Simulation summary

Task: estimate the GGA-PBEsol result for ZrSi3O8 (Fmm2, No. 42) ((100) plane strained biaxially by +1.5%) (remark: doubtful).
Answer: reciprocal of the direction-averaged inverse hole effective mass 1.872 mₑ

Task: estimate the GGA-PBEsol result for BaSnHf2O6 (P4/mmm) (remark: doubtful).
Answer: reciprocal of the direction-averaged inverse hole effective mass 0.850 mₑ

Q: What does r²SCAN give for ordered Ga0.5Al0.5Sb (Cm, No. 8)?
A: The reciprocal of the direction-averaged inverse hole effective mass is 0.135 mₑ.

Task: estimate the r2SCAN+rVV10 result for HfSnS3Se (P3m1).
Answer: reciprocal of the direction-averaged inverse hole effective mass 0.341 mₑ

Task: estimate the PBE+D4 result for K6S2HCl (C2, No. 5) (remark: doubtful).
Answer: reciprocal of the direction-averaged inverse hole effective mass 5.186 mₑ

Q: What does GGA-PBE give for Ba2BiTaS6 (R-3)?
A: The reciprocal of the direction-averaged inverse hole effective mass is 0.913 mₑ.

Q: What does DFT-LDA give for GeSn2N4 (P21/m, No. 11) ([100], [010] shear strain component = +5.4%) (remark: doubtful)?
A: The reciprocal of the direction-averaged inverse hole effective mass is 1.993 mₑ.

Q: What does GGA-PBEsol give for ordered ZnS0.75Te0.25 (Cm, No. 8) (remark: doubtful)?
A: The reciprocal of the direction-averaged inverse hole effective mass is 0.324 mₑ.

Task: estimate the GGA-PBEsol result for ordered Ge1.5Si1.5N4 (P-6, No. 174) ((0001) plane strained biaxially by -1%) (remark: doubtful).
Answer: reciprocal of the direction-averaged inverse hole effective mass 1.557 mₑ and energy difference ΔE with respect to the unstrained lattice 3.483 meV per atom

Q: What does GGA-PBE give for CaGeMoO6 (P312, No. 149) (remark: doubtful)?
A: The reciprocal of the direction-averaged inverse hole effective mass is 2.477 mₑ.

Q: What does GLLB-SC give for CaCl2-type CaBr2 (-1% uniaxial strain parallel to [010])?
A: The reciprocal of the direction-averaged inverse hole effective mass is 1.031 mₑ.

Q: What does LAK give for Li2HOI (Pnma) (remark: doubtful)?
A: The reciprocal of the direction-averaged inverse hole effective mass is 2.475 mₑ.

Q: What does r²SCAN give for TiSi3C4 (P3m1, No. 156)?
A: The reciprocal of the direction-averaged inverse hole effective mass is 0.700 mₑ.

Q: What does GGA-PBE give for InGaO3 (R-3, No. 148) ((0001) plane strained biaxially by -2.4%)?
A: The reciprocal of the direction-averaged inverse hole effective mass is 1.382 mₑ.

Q: What does MS2 give for a two-dimensional crystal of CdPbO2 (isotropic in-plane strain of -1%)?
A: The reciprocal of the direction-averaged inverse hole effective mass is 0.588 mₑ.

Task: estimate the GGA-PBEsol result for GeSi2N4 (R3m, No. 160) (pressure: 8 GPa).
Answer: reciprocal of the direction-averaged inverse hole effective mass 0.833 mₑ